{"compound": "Zr3Ta6B2C", "space_group": "No. 12", "method": "AM05", "theoretical bandgap [eV]": 0.00}
{"compound": "molybdenum tribromide", "space_group": "No. 12", "method": "HSE06 hybrid DFT", "theoretical bandgap [eV]": 3.29}
{"compound": "Sc2AgSn", "space_group": "No. 225", "system": "on the lattice of Y2AgSn", "method": "HSE06 hybrid DFT", "theoretical bandgap [eV]": 0.00}
{"compound": "LuHCl", "space_group": "No. 166", "method": "LDA (VWN)", "theoretical bandgap [eV]": 0.00}
{"compound": "Mg2SiO4", "space_group": "Fd-3m", "system": "+3% uniaxial strain along [111]", "method": "DFT-LDA", "theoretical bandgap [eV]": 4.98, "experiment": "unstrained Mg2SiO4 (forsterite, Pnma): band gap 7.8 eV"}
{"compound": "LaCdSi", "space_group": "No. 194", "method": "r2SCAN meta-GGA", "theoretical bandgap [eV]": 0.00}
{"compound": "NaCd2GaSe3S", "space_group": "No. 8", "method": "r2SCANh", "theoretical bandgap [eV]": 2.24}
{"compound": "BaCaGa", "space_group": "I4mm", "method": "HISS+SOC", "theoretical bandgap [eV]": 0.00}